First-principles data

cubic Cu in Fm-3m, cubic, Ta_Cu + B_i defect complex, 108-site supercell, 2.16 Å apart, sharing 4 host neighbours, B beside 5 Cu
functional: r²SCAN
nearest B–Cu separation: 1.89 angstrom